formula & symmetry & case & theory & remark & result \\
\hline
TiBa2OS3 & Immm, #71 & - & DFT-r2SCAN & - & V/N 22.6 A^3/atom \\
BiPt6Sc & P4/mmm, #123 & - & SevenNet-l3i5 (machine-learned potential) & - & Voigt–Reuss–Hill shear modulus 44.58 GPa; Hill-averaged Young's modulus 123.7 GPa; elastic stiffness constant C11 235.8 GPa; elastic stiffness constant C12 143.5 GPa; elastic stiffness constant C13 163.0 GPa; elastic stiffness constant C33 231.2 GPa \\
Sc2AsSb & R-3m, #166 & (10-10) biaxial strain, ε = +1.5% & mBEEF & - & DOS within ~0.2 eV of EF 0.155 states/eV per atom; average band velocity magnitude at EF 6.431 10⁵ m/s \\
MnFePtNi9 & P4mm & - & SevenNet-l3i5 (machine-learned potential) & - & lowest Γ-point phonon frequency excluding acoustic modes (imaginary reported as negative) 84.68 cm-1 \\
SnCdSeTe & I-4m2, #119 & - & DFT-r2SCAN & doubtful: it includes the strain energy of another functional's geometry & formation energy -0.40 eV per atom \\
Zr3NO & R-3, #148 & - & DFT-r2SCAN & - & lattice parameter along the a axis 5.642 Å; unit cell dimension c 15.71 Å; ρ 6.987 g cm⁻³; average nearest-neighbour interatomic distance 2.252 Å \\
HfLi2Cs2S4 & C222, #21 & - & GW (G0W0 from HSE06) & - & calculated VBM–CBM gap 5.15 eV \\
Li3GdSb2 & P-3m1 & - & DFT-PBEsol & - & formation energy -0.86 eV per atom \\
CuPt6Cr & P4/mmm, #123 & P4/mmm ordering, 67% unlike pairs & BEEF-vdW & doubtful: it includes the strain energy of another functional's geometry & total energy with respect to the Fm-3m-ordered phase -11.29 meV/atom \\
MnFe2Co2 & Fmm2 & +1.12% shear strain between [010] and [001] & DFT-PBEsol & - & total magnetic moment per atom 1.95 μB/atom \\
Cd3MgPo4 & P-43m, #215 & - & DFT-PBEsol & without LO-TO splitting & maximum zone-center phonon frequency (no LO-TO splitting) 224 cm-1 \\
Fe2LaSi & P63/mmc, #194 & - & optPBE-vdW & - & formation energy -0.34 eV per atom \\
gadolinium(III) fluoride & P63/m, #176 & - & DFT-HSE06 & - & largest single-site spin moment (m_max) 6.845 μB \\
Na6Cs3SbAs2O12 & I222, #23 & - & SevenNet-0 (machine-learned potential) & - & lowest Γ-point phonon frequency excluding acoustic modes (imaginary reported as negative) 50.98 cm-1 \\
TiMoSe2Te2 & P3m1 & +0.8% biaxial strain in the (0001) plane & rev-vdW-DF2 & - & calculated VBM–CBM gap 0.00 eV \\
K4Na2SbBi & P-6m2, #187 & under uniaxial strain of -2.4% in the [1-100] direction & DFT-PBEsol & - & total energy per atom referenced to zero strain 2.139 meV/atom; uniaxial stress σ (positive in tension) -0.722 GPa \\